Calculated properties

Crystal & Symmetry & Method & Average volume per atom [Å^3/atom] \\
\hline
CsKZrS₃ & C2/c, no. 15 & r²SCAN+rVV10 & 31.0 \\
YIr₃Ge₂ & P6/mmm, no. 191 & r²SCAN & 17.0 \\
BaSrAuSi₃ & Fmmm, no. 69 & r²SCAN & 25.0 \\
Sm₄Fe₃B₆ & C2/m, no. 12 & r²SCAN & 14.4 \\
Cs2AgF3 & C2/c & r²SCAN & 24.6 \\
LiTl2VBr6 & P-1 & r²SCAN+U+rVV10 & 28.2 \\
Pb₄SeBr₆ & Imm2, no. 44 & r²SCAN+rVV10 & 30.6 \\
Nb₂Ni₃Si & R3̄m, no. 166 & r²SCAN & 12.9 \\
Tl3VCl7 & Cm & r²SCAN+U+rVV10 & 27.8 \\
La₄NiBr₅ & Immm, no. 71 & r²SCAN+rVV10 & 30.2 \\
Ca5MnBr12 & C2/m & r²SCAN+U+rVV10 & 31.3 \\
KMnPO₄·H₂O & Pmn2₁, no. 31 & r²SCAN+U & 11.5 \\
LaAu₆Zn₆ & Immm, no. 71 & r²SCAN & 17.2 \\
Hf₄Ir₅Zn & P4/mmm, no. 123 & r²SCAN & 16.7 \\
KFeCrF₆ & C2/c, no. 15 & r²SCAN+U & 15.6 \\
Zn₈Ga & I4/mmm, no. 139 & r²SCAN & 14.7 \\
CoRh2Pt & P4/mmm & r²SCAN & 13.7 \\
ordered Zr₂Sn₀.₅Ge₀.₅ & P4/mcc, no. 124 & r²SCAN & 21.5 \\
Mg₈Pt₂Bi₃ & Cmmm, no. 65 & r²SCAN & 23.4 \\
Y₃Si₂ & Immm, no. 71 & r²SCAN & 24.0 \\
C10H16Cl2N4O3 & P-1 & r²SCAN+rVV10 & 9.8 \\
Ba₃O₂ & I4₁md, no. 109 & r²SCAN+rVV10 & 36.4 \\
Rb2BaHg2Se4 & C2/m & r²SCAN+rVV10 & 32.7 \\
Y₃IrAl₃SnSi & P6̄, no. 174 & r²SCAN & 20.5 \\